{"formula": "N at the coherent Σ3 (112)[1-10] twin STGB of W (bcc)", "case": "interstitial, 1.36 solute atoms per nm²", "xc": "DFT-r2SCAN", "shortest N-W distance [Å]": 2.02, "Bader charge of the N solute [e]": -1.66, "expansion normal to the boundary, relative to the clean one [Å]": 0.05}